First-principles data

[DFT-r2SCAN] Ba2HfTi4O7N2 in I4/mmm: calculated density = 6.48 g/cm3, decomposition energy (negative if stable) = 37 meV atom⁻¹, cohesion energy = 6.68 eV/atom, N(E_F) = 0.26 per eV per atom
[DFT-PBEsol] RhYAsO in P4/nmm, #129: calculated density = 7.42 g/cm3, N(E_F) = 0.45 per eV per atom
[r2SCAN+rVV10] KNO3 in P4332: calculated density = 0.94 g/cm3, cohesion energy = 3.86 eV/atom [expt.: KNO3 (Pnma): density 2.1 g/cm³ (298 K), cohesive energy 1804.1 kJ/mol (enthalpy of atomisation at 298.15 K)]
[DFT-r2SCAN] GaRh2Ni5 in P4/mmm, #123: calculated density = 9.94 g/cm3, decomposition energy (negative if stable) = 78 meV atom⁻¹, cohesion energy = 4.75 eV/atom, N(E_F) = 0.95 per eV per atom
[DFT-r2SCAN] NiK2As2 in Cmcm, #63: calculated density = 3.46 g/cm3, cohesion energy = 2.79 eV/atom, N(E_F) = 0.466 per eV per atom
[DFT-PBEsol] Re3VC2 in P6_3/mmc, #194: calculated density = 15.72 g/cm3, decomposition energy (negative if stable) = 71 meV atom⁻¹, N(E_F) = 0.50 per eV per atom
[r2SCAN+rVV10] ThYTlTe4 in P2/m, #10: calculated density = 6.72 g/cm3, cohesion energy = 4.57 eV/atom
[r2SCAN+rVV10] Ag2W5S12 in P2: calculated density = 6.05 g/cm3, decomposition energy (negative if stable) = 73 meV atom⁻¹, cohesion energy = 5.16 eV/atom
[DFT-r2SCAN] Pt10Sc9 in P4/m, #83: calculated density = 11.49 g/cm3, cohesion energy = 6.12 eV/atom, N(E_F) = 0.461 per eV per atom
[DFT-r2SCAN] Zr3Sc2GeS10 in C2/m, #12: calculated density = 3.39 g/cm3, decomposition energy (negative if stable) = 38 meV atom⁻¹, cohesion energy = 5.35 eV/atom
[DFT-r2SCAN] Ir2TiMg2 in I4/mmm, #139: calculated density = 10.03 g/cm3, decomposition energy (negative if stable) = -16 meV atom⁻¹, cohesion energy = 5.18 eV/atom, N(E_F) = 0.07 per eV per atom
[r2SCAN+U+rVV10] Na2CuCr2O8 in P-1: calculated density = 3.43 g/cm3, decomposition energy (negative if stable) = 0 meV atom⁻¹